{"compound": "BiSbTe3", "space_group": "C2/m", "method": "PET-OMat-S+D3(BJ) (machine-learned potential)", "formation enthalpy [eV atom⁻¹]": -0.2}
{"compound": "GeBi2SeTe3", "space_group": "R3m", "system": "two-dimensional crystal, thickness of 2 layers", "method": "vdW-DF-C09", "calculated bandgap energy [eV]": 0.0}
{"compound": "FeNiB2", "space_group": "P21/m", "system": "(010) face, 4.5 Å slab", "method": "PBEsol", "remark": "doubtful: the k-mesh, or the interpolation on it, may be too coarse", "vacuum work function [eV]": 5.3}
{"compound": "Ru2Ir", "space_group": "Immm", "system": "(100) surface, 6.8 Å film", "method": "RPBE", "remark": "doubtful: it includes the strain energy of another functional's geometry", "surface energy per unit area [J/m²]": 2.9}